Simulation summary

## Pd2Al3 (space group P-3m1), randomly placed Al atoms on Pd sites, 6.0 per 100 lattice sites, or 15% of the Pd sites
PBEsol results
typical nearest-neighbour Pd–Pd separation: 2.92 angstrom
typical separation of Pd from its nearest Al neighbour: 2.49 angstrom
typical nearest-neighbour Al–Al separation: 2.77 angstrom

## PdAl (space group P213), randomly placed Pd vacancies, 6.2 per 100 lattice sites, or 12% of the Pd sites
PBEsol results
typical nearest-neighbour Pd–Pd separation: 2.95 angstrom
typical separation of Pd from its nearest Al neighbour: 2.53 angstrom
typical nearest-neighbour Al–Al separation: 2.94 angstrom

## PdSi (space group Pnma), antisite disorder, long-range order parameter 0.75, where 1 is ordered and 0 random
PBEsol results
remark: a cell changed shape, which a film might not allow
typical nearest-neighbour Pd–Pd separation: 2.77 angstrom
typical separation of Pd from its nearest Si neighbour: 2.41 angstrom
typical nearest-neighbour Si–Si separation: 2.59 angstrom